Simulation summary

reactant complex of the gas-phase abstraction Ru(cymene)(tmm) + CH3 → Ru(cyclo[C(C(CH3)2)CHCHC(CH3)CHCH])(tmm) + CH4, doublet; cymene: p-cymene, tmm: trimethylenemethane | ωB97M-V//ωB97X-D3(BJ) (remark: not checked against measurements) | H(298 K) − ΣH(free reactants, 298 K): -3.9 kJ mol⁻¹
clean (111) surface of copper, reaction [C4H9S]* + Hf(OtBu)4 → OtBu* + [C4H9S]Hf(OtBu)3* (Hf(OtBu)4 = tetrakis(tert-butoxo)hafnium) at a full inhibitor layer of butanethiol (bound by BuSH → C4H9S* + ½ H2; 6.1 per nm²), 10 Pa gas pressure, 1.48 nm² cell | transition-state theory on rev-vdW-DF2//r2SCAN+rVV10 (remark: not checked against measurements; a higher saddle may lie on the way; a surface atom is drawn up, over an unknown barrier; an inhibitor lifts off the surface, over an unknown barrier; an unconfirmed saddle; with estimated vibrations) | common logarithm of the forward reaction rate coefficient (per second, from the adsorbed state) at 250 °C: -12.4
Be-Sn co-doped wurtzite AlN with 16.7% Be and 16.7% Sn on the cation sites, relaxed lattice parameters and positions (zero stress), one Al₃₂Be₈Sn₈N₄₈ SQS, no configurational averaging | r2SCAN+rVV10 | effective coordination number of nitrogen: 3.9 | mean N bond length: 1.899 angstrom
Sb on an interfacial Si site (coherent interface, C54 TiSi₂(001) / O-terminated α-quartz SiO₂(0001)), a single solute atom per 0.59 nm², 1:1 in-plane cell ratio, misoriented by 0.1°, SiO₂ strained -2.9%/-3.4%, shortest axis taken as a and longest as c | PBEsol (remark: not checked against measurements; an idealized interface, with no sites tried inside the SiO2) | lowest segregation energy, referenced to a substitutional site in bulk TiSi₂ (negative values favour segregation): -1.06 eV
gas-phase reaction SrEt2 → SrHEt + C2H4 | r2SCAN-D4//PBE0-D3(BJ) (remark: not checked against measurements) | reaction enthalpy change, ΔH_rxn (298 K): 99.9 kJ mol⁻¹
bare (001) surface of the monoclinic polymorph of HfO₂, ordered monolayer of the carboxylic acid C3H6O2 (R-COOH → RCOO* + H*, R = ethyl, H* on a surface anion), 3.79 molecules/nm², 1 per cell | rev-vdW-DF2 (remark: includes a rearrangement of the surface) | mean number of surface anchoring bonds: 3 per molecule | mean d(O_mol–Hf_surf): 2.34 angstrom
SiClF* dissociation to SiCl* and F* on NiSi(010) with mixed Ni/Si termination (indexed with b < a < c) | RPBE//rev-vdW-DF2 (remark: not checked against measurements) | reaction energy at infinite separation of the adsorbed species: -0.41 eV
gallium zinc oxide (amorphous, 2 Ga per 1 Zn), Zn atom (bonded to 4 O; 4.00 Å from the defect) (the lower in shift of 2 such) at an O vacancy (charge 0; the missing O was bonded to 3 Ga; nearest metals Ga at 1.4 Å, Ga at 1.6 Å, Ga at 2.3 Å, Ga at 3.4 Å and Zn at 3.4 Å) | r2SCAN (remark: not checked against measurements; a learned potential made the glass; with the core hole its sign may differ) | ΔE_B(Zn 1s, initial state) with respect to the pristine-film Zn average: -0.09 eV | change in the atom's initial-state Zn 1s binding energy on introducing the defect: -0.07 eV
amorphous Si3N4 with 4.3 NH2 and 4.3 NH per nm², reaction Mo(cht)(CO)3 → Mo(cht)(CO)2* + CO (Mo(cht)(CO)3 = tricarbonyl(cycloheptatriene)molybdenum) at a full inhibitor layer of butanal (bound by butanal → C4H8O*; 0.9 per nm²), 1.16 nm² cell, gas at 10 Pa | transition-state theory on HSE06-D3(BJ)//r2SCAN+rVV10 (remark: not checked against measurements; an unconfirmed saddle; its edge-sharing tetrahedra may be unusually reactive; one patch of a glass that a learned potential made; the slab has a lower form; with estimated vibrations) | log10 of the net rate per site in s⁻¹ at 150 °C, for this reaction in the absence of competing ones: -7.8 | log10 of the net rate per site in s⁻¹ at 250 °C, for this reaction in the absence of competing ones: -6.6 | log10 of the net rate per site in s⁻¹ at 350 °C, for this reaction in the absence of competing ones: -5.8
cubic diamond (C), fluorine at a substitutional site (FC), net spin moment: 1 μB for charge 0, 2 μB for charge -1 | DD-r2SCAN (remark: may be a broken-symmetry spin state; such values missed their lab check) | emission linewidth at 0 K for electron capture by the 0 charge state: 0.16 eV | emission linewidth at 0 K for hole capture by the -1 charge state: 0.18 eV
orthorhombic Rh₃Te₂ [Cmcm], r2SCAN-optimized geometry with lattice parameters a < c < b | HSE06 | product of bulk resistivity and electron mean free path for current along a, with constant mean free path: 10.4 ×10⁻¹⁶ Ω m² | ρ₀λ product along b (constant mean free path approximation): 23.1 ×10⁻¹⁶ Ω m² | product of bulk resistivity and electron mean free path for current along c, with constant mean free path: 22.7 ×10⁻¹⁶ Ω m² | ρλ (constant λ, from direction-averaged σ): 16.3 ×10⁻¹⁶ Ω m²
neutral Na atom interacting with a neutral Ru atom in vacuum, lowest-energy electronic solution found, vs. two non-interacting atoms | scalar-relativistic r2SCAN (remark: not checked against measurements) | interatomic potential at 1.1 Å: 53.62 eV | interatomic potential at 1.2 Å: 34.76 eV | interatomic potential at 1.3 Å: 22.16 eV | interatomic potential at 1.4 Å: 14.26 eV | interatomic potential at 1.5 Å: 9.360 eV | interatomic potential at 1.6 Å: 6.299 eV
H_O in a-GaZnO (Ga:Zn = 1:1), charge state +1, H bonded to two Zn atoms (1.58 and 1.78 Å), closest O 2.64 Å away from H | r2SCAN (remark: a learned potential made the glass; this method's wavenumbers just missed their lab check) | wavenumber of the stiffest harmonic H mode: 1705 1/cm | Q_B(H): -0.40 e
amorphous InGaZnO4 of low density (4.75 g/cm³), O atom (bonded to 1 In, 1 Ga and 1 Zn; 3.85 Å from the defect) at interstitial H (charge +1; as a hydroxyl; nearest metals In at 2.5 Å, In at 2.5 Å, Zn at 2.6 Å, In at 2.7 Å and In at 2.7 Å) | LAK on r2SCAN geometries (remark: such values missed their lab check; a learned potential made the glass) | ¹⁷O quadrupolar coupling constant C_Q: 3.91 MHz
Si₂H₆* on Si-terminated CoSi₂(111) precovered by CH₂CHCH₂* at 6.3 nm⁻², slab cell with a surface area of 1.12 nm² | optB88-vdW//rev-vdW-DF2 (remark: the same calculation in rev-vdW-DF2 missed its lab check on clean surfaces; the surface itself rearranges; the search may have missed a lower arrangement of the layer) | adsorption energy E_ads (negative = bound): -0.52 eV | E_ads − E_ads(clean surface), positive if weaker: -0.09 eV
InP [F-43m], Be on In's site at the P core of the 30° Shockley partial, Burgers vector 1/6⟨112⟩, line along ⟨110⟩, glide plane (111), core structure: glide set, with its core atoms paired along the line, one defect per 16.7 Å of line | dielectric-dependent r2SCAN hybrid on r2SCAN geometries (remark: the same calculation in r2SCAN missed its lab check in Si; includes the potential of a charged line, which depends on the cell) | binding energy to the dislocation in charge state -1 (positive = attractive): 0.29 eV